DFT results

[TASK] an O dangling bond (backed by two Al) near the interface of amorphous Al2O3 on monolayer WSe2, 1.5 Å into the amorphous Al2O3 from interface 1 (remark: one site in one model; one charge is only metastable; includes a wider rearrangement of the stack; the same calculation in HSE06 missed its lab check): energy separation from the monolayer WSe2 VBM up to the (0/-1) transition level = -0.89 eV